Formula, Space group, Case, Functional, Remark, Result
cobalt nickel oxide CoNi5O8, F-43m, -, r2SCAN, -, density 5.889 g/cm³; mean distance to the nearest neighbour 1.907 Å; lattice constant a 8.152 Å; mean distance from the O site to its 4 nearest neighbours 1.950 Å
PdFe2Te4, C2/m, spins up-up-down-down, r2SCAN, doubtful, energy relative to the parallel start -41.41 meV per Fe atom
Ga5C3N, P63mc, -, PET-MAD-S 1.6+D3(BJ) (machine-learned potential), -, elastic constant C44 90.56 GPa; Poisson's ratio (Hill average) 0.234; longitudinal speed of sound in a polycrystal 6.901 km/s; transverse speed of sound in a polycrystal 4.066 km/s; elastic Debye temperature 584.8 K
calcium tin telluride CaSn2Te3, Immm, -, TASK, doubtful, mean electron mass 0.13 electron masses